| compound | symmetry | case | method | remark | result |
|---|---|---|---|---|---|
| H interstitial in amorphous In-Ga-O (In:Ga = 1:2) | - | 180-atom model no. 1 | HSE06 (relaxed in HSE06) | a learned potential made the glass; not checked against measurements; the RPA puts such levels lower in energy | E_CBM − ε(+1/-1) for the lowest-energy site at each q (hydride only at q = -1) -0.63 eV; trap depth below EC of the (+1/-1) level, with the energetically preferred site taken for each charge -0.28 eV |
| gas-phase dissociative ionization e⁻ + NiCp(OH) → NiCp⁺ + OH + 2 e⁻ | - | - | PBE0-D3(BJ)//ωB97X-D3(BJ) | not checked against measurements | thermochemical onset at 0 K 10.78 eV |
| first transition state in the aqueous cleavage of the Si-O bond of Si(OCH3)2(CH2OC(O)(C(CH3)(=CH2)))-OCH3 by OH⁻ | - | 3 further explicit waters, etchant at 1 mol/L, associative path; at this point: Si-O forms | B3LYP-D4/C-PCM | - | r(Si–O_leaving) 1.652 Å; magnitude of the imaginary wavenumber 77 cm^-1; bond-forming Si–O distance 2.630 Å; entering group–reaction centre–leaving group angle 79 ° |
| Ta | Im-3m | Ni on Ta's site | r2SCAN meta-GGA | the same calculation in PBEsol missed its lab check | principal value of the isotropic elastic dipole tensor, P (positive = expansive) -9.3 eV |
| Hf0.75Zr0.25O2 in the tetragonal P42/nmc structure with Sc replacing 6.25% of the cations, charge-balanced by vacancies on 1.56% of the O sites | - | fully relaxed, single Hf23Zr7Sc2O63 SQS | r2SCAN+rVV10 | - | effective coordination number around Sc 6.3; mean bond length around Sc 2.146 Å; effective coordination number around Hf 6.7; mean bond length around Hf 2.139 Å; effective coordination number around Zr 6.8; mean bond length around Zr 2.163 Å |
| free-standing (111) slab of polar orthorhombic (Pca21) ZrO2 with 5 cation layers | - | polar axis along c, 1 H2O adsorbed on each surface and 1 H⁺ transferred from the positive to the negative surface per 46 Å² cell | r2SCAN+rVV10 | not checked against measurements | effective coordination number in cation layer 1, counted from the positively polarized surface 6.0; effective coordination number in cation layer 2, counted from the positively polarized surface 6.7; effective coordination number in cation layer 3, counted from the positively polarized surface 6.8; effective coordination number in cation layer 4, counted from the positively polarized surface 6.6; effective coordination number in cation layer 5, counted from the positively polarized surface 6.3 |
| a free-standing (001) film of 6 cation layers cut from anatase (I41/amd) TiO2 | - | 2×2 cell, with 6 H2O taken up on each face per 57 Å² cell | r2SCAN+rVV10 | not checked against measurements; some molecules are loosely bound and turn easily; sensitive to the arrangement of H | mean d(M–O_2c) on the higher-E_vac face 1.85 Å; mean atoms-in-molecules (AIM) charge per O atom bonded to 2 cations at the face whose vacuum level lies higher -1.13 e; mean d(M–O_3c) on the higher-E_vac face 1.97 Å; mean atoms-in-molecules (AIM) charge per O atom bonded to 3 cations at the face whose vacuum level lies higher -1.19 e; average bond distance d_avg on the higher-vacuum-level face for OH coordinated by 1 cation 1.94 Å; avg. Bader charge of 1-fold cation-coordinated OH on the slab face with higher E_vac -0.63 e |
| 12.5% Ce-substituted polar orthorhombic HfO2 (Pca21) with layer-by-layer dopant filling of adjacent cation planes normal to a | - | zero stress, Hf28Ce4O64 supercell, homogeneous switching with the polar and spacer layers exchanging roles | HSE06 on r2SCAN+rVV10 geometries | another path to the same state is lower | calculated Eg (at the transition state) 4.1 eV |
| α-cristobalite SiO2(101) surface with 4.9 single silanol groups per nm² | - | C atom (in C4H10Al; bonded to 3 H and C; 2.7 Å above the adsorbate-free surface's top heavy atom) of the adsorbed product of the step O-H* + AlEt3 → O-AlEt2* + C2H6, areal coverage of 0.61 per square nanometer | r2SCAN ΔSCF on r2SCAN+rVV10 geometries | not checked against measurements; the product may have lower forms | C 1s binding energy shift relative to C bonded to 3 H and C in gas-phase AlEt3 -0.44 eV; initial-state part of the C 1s shift (relative to C bonded to 3 H and C in gaseous AlEt3) 0.13 eV; final-state (screening) part of the C 1s shift (relative to C bonded to 3 H and C in gaseous AlEt3) -0.57 eV |
| non-crystalline In–Ga–Zn oxide with [In]:[Ga]:[Zn] = 1:3:6 | - | hydroxyl's O at interstitial H (charge +1) | r2SCAN with a full core hole | such values missed their lab check; a learned potential made the glass; some sites aren't minima in HSE06; some sites include a lasting rearrangement of the glass | O K-edge XAS centroid (528–548 eV, 1 eV broadening, calibrated to the measured ZnO peak), averaged over the 3 sites bonded to 1 In and 2 Zn 539.46 eV; mean O K-edge centroid energy for O bonded to 3 Zn (3 sites, 528–548 eV window, 1 eV broadening, calibrated against the experimental ZnO peak) 539.47 eV; ΔE_onset at the O K absorption edge (same atom, with defect minus without), mean over 15 sites 1.78 eV; chemical shift of the O K absorption edge onset relative to the same atom with no defect (bottom of the range over 15 sites) 0.83 eV; shift in the O K-edge onset energy relative to the same atom in the defect-free structure, highest value among 15 sites 2.21 eV; variability (1 SD) of the O K-edge absorption threshold shift across 15 sites 0.44 eV |
| amorphous InGaZnO4 of low density (5.53 g/cm³) | - | In atom (bonded to 6 O at 2.10 to 2.28 Å), defect-free, quenched sample 3 | r2SCAN meta-GGA | such values missed their lab check, which had only other elements; a learned potential made the glass | ¹¹⁵In C_Q 73 MHz; electric field gradient asymmetry parameter 0.60 |
| loss of one H atom from adsorbed CH3O to the Ru(0001) surface, leaving HCHO* and H* | - | - | harmonic transition-state theory on rev-vdW-DF2 | this method missed its lab check on barriers | log10 k_fwd (s⁻¹) at 200 °C 6.7; log10 k_fwd (s⁻¹) at 300 °C 7.7; log10 k_fwd (s⁻¹) at 400 °C 8.5; log10 of the backward rate constant in site⁻¹ s⁻¹ at 300 °C and unit coverages 6.9 |